DFT results

We ran r²SCAN+rVV10 on polar orthorhombic (Pca21) HfO2 with Dy on 6.25% of the cation sites and compensating vacancies on 1.56% of the O sites (stress-free, one quasi-random Hf30Dy2O63 cell) and found that its crystal density is 10.358 g/cc and its effective polar phonon frequency ω_eff is 304 cm-1. We ran DFT-LDA on Hf₀.₅Zr₀.₅O₂:Ti (Pca2₁, Ti on 6.25% of cation sites) (ε_biax = 0%, (001) film, one Hf₁₅Zr₁₅Ti₂O₆₄ SQS, monodomain, axes: 1 long, 3 along P (P = 0 in fluorite)) (remark: not checked against measurements) and found that its d33,f along the film normal is -4.44 pm/V. We ran ωB97M-V with measured sublimation enthalpies on the reaction Rh(CH2CHCH2)(CO)2(g) + 2 N2O(g) → Rh(s) + CO2(g) + C2H2(g) + 2 CO(g) + 3/2 H2(g) + 2 N2(g) (remark: this method missed its lab check) and found that its reaction enthalpy ΔH at T = 298 K is -4.00 eV. We ran r²SCAN+rVV10 on Ti-for-Mo substitution in a freestanding 2H-phase MoS₂ monolayer (remark: such values missed their lab check) and found that its (+/0) defect level above the top of the valence band is -0.20 eV, its (+/0) defect level below the bottom of the conduction band is 1.96 eV, its Fermi-level position of the +1/0 charge-state transition, with the vacuum level as zero is -6.36 eV, its (0/−) defect level above the top of the valence band is 0.71 eV, its (0/−) defect level below the bottom of the conduction band is 1.06 eV and its Fermi-level position of the 0/-1 charge-state transition, with the vacuum level as zero is -5.45 eV.